DFT results

At the WC level, Ba₂CrNbO₆ (Fm-3m, No. 225) (remark: not the ground state) shows a volume of 12.8 Å³ per atom.